Within DFT (r2SCAN), SiN₂ (Pa3̄, #205) is found to have a shear modulus of 369 GPa and an elastic modulus (E) of 820 GPa.